First-principles data

Li2Bi2Se3S (space group Imm2), (100) surface, 8.4 Å film by DFT-LDA -> surface energy 0.4 J/m²
NiHfO₃ (space group R-3) by r2SCAN0 -> magnetic moment 0.4 μB per atom
AgCuHgI₄ (space group P222), In substituting for Hg, 1 in 4 by DFT (PBE) (remark: doubtful) -> net spin moment of the cell 0.500 μB, largest spin moment on one atom 0.110 μB
Ni₂Au₃Al₃ (space group P4mm), (110) surface, 6.9 Å film by DFT (PBE) -> density of states within about 0.2 eV of the Fermi level 0.467 states/eV per atom
LiAlSiGeO₆ (space group C2) by PBEsol+D3 (remark: doubtful: it includes the strain energy of another functional's geometry) -> formation energy -2.5 eV per atom
TiMoN (space group I-4m2), C substituting for N (next to 2 Mo and 4 Ti), under +0.8% of biaxial strain in the (001) plane, 10% C by DFT (PBE) -> density of states within about 0.4 eV of the Fermi level 0.666 states/eV per atom
hafnium germanate (HfGeO₄) (space group Cmmm), (100) surface, 6.6 Å film by PW91 -> ionization energy 8.0 eV
Hf₂CN (space group R-3m), (11-20) surface, 8.1 Å film by r2SCAN meta-GGA -> surface energy 3.4 J/m²
B31 nickel monosilicide by DFT (PBE) (remark: doubtful) -> density of states within about 0.2 eV of the Fermi level 0.243 states/eV per atom
FeCoNi (space group P3m1), (11-20) surface, 8.0 Å film by DFT (PBE) -> work function 4.8 eV
PbSbS₂Br (space group C2/m), (100) surface, 20.5 Å film by r2SCAN meta-GGA -> mean distance to the nearest neighbour 2.675 Å, distance between the film's outermost nuclei 20.56 Å, shortest distance between two atoms 2.370 Å
Na₃AgLi₄S₄ (space group P-43m) by PBE+D3(BJ) -> formation energy -1.1 eV per atom
ordered Sn₀.₅Ge₀.₂₅Si₀.₂₅ (space group P3m1), neutral missing Si atom (next to 1 Ge and 3 Sn), 32-atom cell, from the pure elements by DFT-LDA (remark: doubtful: it includes the strain energy of another functional's geometry) -> formation energy 1.2 eV
Pt₃Rh (space group Pm-3m) by revPBE (remark: doubtful: it includes the strain energy of another functional's geometry) -> energy of mixing from Rh and Pt in the Fm-3m structure -12.22 meV/atom
SnGeI4 (space group P2/m) by DFT-LDA -> computed band gap 1.6 eV
LiAg2 (space group P-3m1), (0001) surface, 6.9 Å film by DFT (PBE) -> computed band gap 0.0 eV
Ta₂AsPO₁₀ (space group C2) by DFT (PBE) -> volume 14 Å³ per atom
Na₂Li₄MnCl₈ (space group I4/mmm) by HSE06 hybrid DFT -> largest spin moment on one atom 4.500 μB
LaNi2P2 (space group I4/mmm), (100) surface, 8.0 Å film by r2SCAN meta-GGA -> density of states within about 0.2 eV of the Fermi level 0.649 states/eV per atom
MgAl (space group R-3m), (10-10) surface, 6.1 Å film by DFT (PBEsol) -> mean distance to the nearest neighbour 2.854 Å, distance between the film's outermost nuclei 5.211 Å, shortest distance between two atoms 2.780 Å
YOI (space group P4/nmm), sheet, 2 layers by DFT-LDA -> electron affinity 3.0 eV
HfTiN2 (space group C2/m), (010) surface, 6.1 Å film by PET-MAD-S 1.6 (machine-learned potential) -> surface energy 3.0 J/m²
MnFeNi₂Pt₄ (space group I4/mmm) by DFT (PBEsol) -> density of states within about 0.4 eV of the Fermi level 0.857 states/eV per atom, spin polarisation near the Fermi level -12.63 %, largest spin moment on one atom 3.445 μB
GeSi2 (space group I-4m2), (100) surface, 5.9 Å film, hydrogen-capped by DFT (PBE) -> electron affinity 3.3 eV